Formula & Space group & Theory & Electron-phonon mass enhancement parameter λ at the r2SCAN level, after any spin-orbit coupling correction \\
\hline
Sc2BeSi3 & Fmmm & linear response in r2SCAN & 0.14 \\